Simulation summary

When a Hg antisite on the Se site in BeHgSe₂ (space group Pna2₁) (site 4a at 0.11 0.15 0.6) is calculated with r2SCAN with HSE06 band edges, the number of unpaired electrons per defect of charge +2 is 0.00, the number of unpaired electrons per defect of charge +1 is 1, the number of unpaired electrons per defect of charge 0 is 0.00 and the number of unpaired electrons per defect of charge -1 is 1.
When substitutional N on the O site in beta-calcium tetraborate (site 4b at 0.23 0.86 0.66) is calculated with r2SCAN with HSE06 band edges (remark: further charges may be stable), the number of unpaired electrons per defect of charge 0 is 1 and the number of unpaired electrons per defect of charge -1 is 0.00.
We ran r2SCAN with HSE06 band edges on Cr on Cu's site in BiCu3S3 (space group P212121) (site 4a at 0.06 0.17 0.6) and found that its number of unpaired electrons per defect of charge +2 is 3, its number of unpaired electrons per defect of charge +1 is 4, its number of unpaired electrons per defect of charge 0 is 5 and its number of unpaired electrons per defect of charge -1 is 4.
When substitutional Be on the B site in holmium aluminium borate (space group R32) (site 9e at 0.44 0 0.5) is calculated with r2SCAN with HSE06 band edges (remark: further charges may be stable), the number of unpaired electrons per defect of charge 0 is 1 and the number of unpaired electrons per defect of charge -1 is 0.00.
When a Ca vacancy defect in fluorite calcium difluoride is calculated with r2SCAN with HSE06 band edges, the number of unpaired electrons per defect of charge +1 is 1, the number of unpaired electrons per defect of charge 0 is 0.00, the number of unpaired electrons per defect of charge -1 is 1 and the number of unpaired electrons per defect of charge -2 is 0.00.
We ran r2SCAN+rVV10 with HSE06 band edges on H vacancy in C11H13ClN2O2 (space group P21) (site 2a at 0.18 0.02 0.57) (remark: further charges may be stable) and found that its number of unpaired electrons per defect of charge 0 is 1 and its number of unpaired electrons per defect of charge -1 is 0.00.
When substitutional Eu on the Hf site in hafnium(IV) sulfide (space group Fd3̄m) is calculated with r2SCAN with HSE06 band edges (remark: further charges may be stable), the number of unpaired electrons per defect of charge 0 is 5, the number of unpaired electrons per defect of charge -1 is 6 and the number of unpaired electrons per defect of charge -2 is 7.
When a Mg vacancy defect in magnesium chromate(VI) (space group Cmcm) is calculated with r2SCAN with HSE06 band edges, the number of unpaired electrons per defect of charge +2 is 0.00, the number of unpaired electrons per defect of charge +1 is 1, the number of unpaired electrons per defect of charge -1 is 1 and the number of unpaired electrons per defect of charge -2 is 0.00.
We ran r2SCAN with HSE06 band edges on a H interstitial in Al₆NaRb₂F₂₁ (space group C2) (remark: By its imaginary polar vibration the perfect crystal would distort at 0 K, and these numbers are for the undistorted form) and found that its number of unpaired electrons per defect of charge +1 is 0.00, its number of unpaired electrons per defect of charge 0 is 1 and its number of unpaired electrons per defect of charge -1 is 0.00.
We ran r2SCAN with HSE06 band edges on substitutional La on the Sr site in tetragonal MoZnSr₂O₆ (remark: further charges may be stable) and found that its number of unpaired electrons per defect of charge +1 is 0.00 and its number of unpaired electrons per defect of charge 0 is 1.
We ran r2SCAN with HSE06 band edges on C on O's site in Nb2O5 (space group P1) (site 1a at 0.44 0.32 0.56) and found that its number of unpaired electrons per defect of charge +2 is 0.00, its number of unpaired electrons per defect of charge +1 is 1, its number of unpaired electrons per defect of charge 0 is 0.00, its number of unpaired electrons per defect of charge -1 is 1 and its number of unpaired electrons per defect of charge -2 is 0.00.
We ran r2SCAN+rVV10 with HSE06 band edges on N on O's site in Bi6TeO12 (space group R-3) (site 18f at 0.04 0.17 0.88) and found that its number of unpaired electrons per defect of charge +1 is 0.00, its number of unpaired electrons per defect of charge 0 is 1 and its number of unpaired electrons per defect of charge -1 is 0.00.
When a N antisite on the W site in WScN₃ (space group P2₁/m) is calculated with r2SCAN with HSE06 band edges, the number of unpaired electrons per defect of charge +3 is 0.00, the number of unpaired electrons per defect of charge +1 is 0.00, the number of unpaired electrons per defect of charge 0 is 1 and the number of unpaired electrons per defect of charge -1 is 0.00.
We ran r2SCAN+rVV10 with HSE06 band edges on O on Br's site in Mg2BrCl3 (space group R-3m) and found that its number of unpaired electrons per defect of charge +1 is 0.00, its number of unpaired electrons per defect of charge 0 is 1 and its number of unpaired electrons per defect of charge -1 is 0.00.
We ran r2SCAN with HSE06 band edges on substitutional Mg on the Cu site in W₂CuYO₈ (space group P1̄) (remark: further charges may be stable) and found that its number of unpaired electrons per defect of charge +1 is 0.00 and its number of unpaired electrons per defect of charge 0 is 1.
When substitutional Mn on the Sr site in Sr₂OCN₂ (space group R3̄m) is calculated with r2SCAN with HSE06 band edges, the number of unpaired electrons per defect of charge +2 is 3, the number of unpaired electrons per defect of charge +1 is 4, the number of unpaired electrons per defect of charge 0 is 5, the number of unpaired electrons per defect of charge -1 is 4 and the number of unpaired electrons per defect of charge -3 is 4.
When a P antisite on the Al site in Al₃GaP₄ (space group P4̄3m) is calculated with r2SCAN with HSE06 band edges, the number of unpaired electrons per defect of charge +2 is 0.00, the number of unpaired electrons per defect of charge +1 is 1, the number of unpaired electrons per defect of charge 0 is 0.00 and the number of unpaired electrons per defect of charge -1 is 1.
We ran r2SCAN with HSE06 band edges on a native Ge interstitial in LiNbO3-type zinc metagermanate and found that its number of unpaired electrons per defect of charge +4 is 0.00, its number of unpaired electrons per defect of charge +3 is 1, its number of unpaired electrons per defect of charge +2 is 0.00, its number of unpaired electrons per defect of charge +1 is 1 and its number of unpaired electrons per defect of charge 0 is 0.00.
When Zn vacancy in zinc-blende ZnS (space group F-43m) is calculated with r2SCAN with HSE06 band edges (remark: further charges may be stable), the number of unpaired electrons per defect of charge +2 is 0.00, the number of unpaired electrons per defect of charge -1 is 1 and the number of unpaired electrons per defect of charge -2 is 0.00.
We ran r2SCAN with HSE06 band edges on interstitial H in KNaS (space group Pnma) and found that its number of unpaired electrons per defect of charge +1 is 0.00, its number of unpaired electrons per defect of charge 0 is 1 and its number of unpaired electrons per defect of charge -1 is 0.00.
We ran r2SCAN+rVV10 with HSE06 band edges on a Mg vacancy defect in Cd₃MgSe₄ (space group P4̄3m) and found that its number of unpaired electrons per defect of charge +2 is 0.00, its number of unpaired electrons per defect of charge -1 is 1 and its number of unpaired electrons per defect of charge -2 is 0.00.
We ran r2SCAN+rVV10 with HSE06 band edges on substitutional Cr on the As site in α-diarsenic tritelluride (space group C2/m) (site 4i at 0.29 0 0.86) (remark: further charges may be stable) and found that its number of unpaired electrons per defect of charge 0 is 3.
When a Mo interstitial in zinc telluride (space group F4̄3m) is calculated with r2SCAN+rVV10 with HSE06 band edges, the number of unpaired electrons per defect of charge +3 is 3, the number of unpaired electrons per defect of charge +2 is 2, the number of unpaired electrons per defect of charge +1 is 1 and the number of unpaired electrons per defect of charge 0 is 0.00.
We ran r2SCAN with HSE06 band edges on a Pt antisite on the Na site in PtNa₂Se₂ (space group Cmc2₁) (site 4a at 0 0.06 0) and found that its number of unpaired electrons per defect of charge +1 is 0.00, its number of unpaired electrons per defect of charge 0 is 1 and its number of unpaired electrons per defect of charge -1 is 0.00.